Within HSE06-D3(BJ)//r2SCAN+rVV10, the reaction O-H* + Hf(MeCp)2Me(OMe) → O-Hf(MeCp)2(OMe)* + CH4 (Hf(MeCp)2Me(OMe) = methoxo(methyl)bis(methylcyclopentadienyl)hafnium) at a full inhibitor layer of butylphosphonic acid (bound by BuPO3H2 + OH* → PC4H10O3* + H2O; 3.4 per nm²) on a-SiO₂ slab with 4.1 surface OH per nm² (simulation cell cross-section 1.45 nm²) (remark: not checked against measurements; from a constrained structure, not a true saddle; one patch of a glass that a learned potential made; the slab has a lower form) is found to have an apparent barrier (transition state vs. separated reactants) of 3.98 eV, an Ea from the adsorbed state of 5.03 eV and an inhibitor-induced shift in transition-state energy (inhibited minus uninhibited surface, each at its best site) of 4.78 eV.
The reaction aniline → NHPh* + H* (by N-H scission) on a-Al₂O₃ with 7.2 F/nm² (simulation cell cross-section 1.11 nm²) was studied in ωB97M-V//r2SCAN+rVV10 (remark: r2SCAN+rVV10 missed its lab check on barriers; one patch of a glass that a learned potential made; the slab has a lower form), where its apparent barrier (transition state vs. separated reactants) equals -0.19 eV.